First-principles data

Tm1 Zr5 (P-62m), (20-21) surface plane by r²SCAN => WF 3.36 eV
As1 In5 P4 (I-4), (110) surface plane by r2SCAN+rVV10 => E_surf 1.00 J/m²
Te1 Ti5 (C2/m), (201) surface plane by r²SCAN => E_surf 1.46 J/m²
Co1 In5 Y1 (P4/mmm), (001) surface plane by r²SCAN => r2SCAN energy change on adsorption of H2O without dissociation -0.92 eV
Y2Ti3O8Cl2 (Pbcn) by r²SCAN => K_0 93 GPa
Ba16 S32 Sn7 Zr1 (P1) by DD-r2SCANH with spin-orbit coupling => calculated band gap 3.74 eV
Sr2Al2O5 (Ima2), Sb on Al's site by r2SCAN, against HSE06's band edges => donor ionization energy ΔE_D from the conduction band edge 2.23 eV, defect acceptor level above the valence band edge 3.86 eV, depth of the deepest CTL from the closest band edge 2.23 eV
cubic InP (F-43m) by r2SCAN+rVV10 => theoretical density 4.75 g/cm3, energy relative to the most stable decomposition products -251 meV per atom, E_coh per atom 3.45 eV/atom; vs experimental value: density 4.79 g/cm³ (theoretical density), cohesive energy 3.36 eV per atom (zincblende)
Cd1 Se4 Zn3 (P-43m), (100) surface plane by r2SCAN+rVV10 => E_surf 0.65 J/m²
CaMgSi2O6 diopside, ion: Mn2+, site: Ca by r2SCAN+U, scaled to measurement => Mn²⁺ emission energy (r2SCAN+U) 2.147 eV
O10 Sn1 Ti4 (P-1) by r²SCAN => K_0 196 GPa
ε-FeSi by r²SCAN => elongation of the equilibrium morphology 1, particle flatness (Wulff model) 1, relative area of the most exposed facet family in the Wulff construction 41 %, area-weighted mean surface energy from the Wulff construction 2.14 J/m², formation energy at a particle size of 5 nm -0.095 eV/atom, sphericity of the equilibrium crystal shape 0.97
F12 H12 Hf1 Ir1 O4 (P-1) by r2SCAN+rVV10 => theoretical density 3.84 g/cm3, energy relative to the most stable decomposition products 53 meV per atom, E_coh per atom 4.01 eV/atom
Mo2 O9 Zn3 (P21/m), nitrogen in an interstitial position by the study of a defect (r2SCAN, against HSE06's band edges) => ΔH_f of the defect at E_F = E_VBM + E_g/2 in its most favorable growth limit 4.23 eV, interstitial E_f at E_F = E_g/2 (elemental chemical potential) 3.20 eV
Al1 Sc1 Zn11 (C2/m), (021) surface plane by r²SCAN => E_surf 1.02 J/m²
Ti2GaC MAX phase (P63/mmc), Ge as a dilute alloying solute by GGA-PBEsol => C-site substitutional solution enthalpy of Ge 1.92 eV, solution energy of Ge on the C site at saturation 3.33 eV, ΔV per Ge-for-C substitution 13.4 Å3
Ca24 Hf3 Nb1 O32 (P4/mmm) by r²SCAN (remark: the magnetic order is undecided) => net magnetic moment μ 0.02 μB/atom
Hf1 Ho6 N12 Ta5 (P-62m), neutral vacancy on the nitrogen sublattice, N-rich by r²SCAN => formation energy E_f 4.01 eV
Hg5 S4 Se1 (R3m) by r2SCAN+rVV10 => K_0 60 GPa
Bi2 Cl1 Nd1 O4 (P4/mmm) by r²SCAN => theoretical density 7.84 g/cm3, energy relative to the most stable decomposition products -60 meV per atom
Al1 As4 In3 (P-43m), germanium incorporated on the arsenic sublattice by the study of a defect (r2SCAN+rVV10, against HSE06's band edges) => ΔH_f of the defect at E_F = E_VBM + E_g/2 in its most favorable growth limit 0.76 eV
In2 O5 Sr2 (Pnma) by r²SCAN => G-modulus 44 GPa, Young's modulus E 117 GPa
TaW3BeB3 (Pmm2) by r²SCAN => theoretical density 14.89 g/cm3, energy relative to the most stable decomposition products 11 meV per atom, E_coh per atom 7.28 eV/atom, density of states at the Fermi level 0.28 per eV per atom
C2 Ga1 Nb4 (P63/mmc) by GGA-PBEsol => K_0 212 GPa
quadruple perovskite CaCu3Mn4O12 by r²SCAN => K_0 232 GPa
Y3Ge5 (P-62c) by r²SCAN => theoretical density 6.09 g/cm3, energy relative to the most stable decomposition products 0 meV per atom, E_coh per atom 4.74 eV/atom, density of states at the Fermi level 0.22 per eV per atom
W7MoSe16 (P-6m2) by r²SCAN => high-frequency dielectric constant ε_∞ (r2SCAN) 11.86
CaGaGeH (P3m1) by r²SCAN => G-modulus 44 GPa, Young's modulus E 106 GPa
PbCN2 (Pnma) by HSE06 => calculated band gap 2.52 eV
Ge2 Mn1 Se4 (P-1) by r2SCAN+rVV10 => G-modulus 18 GPa, Young's modulus E 45 GPa
Cr3Si-type Nb3Sb, (100) surface plane by r²SCAN => WF 3.76 eV
La1 Li3 Pt2 (P6/mmm) by r²SCAN => net magnetic moment μ 0.00 μB/atom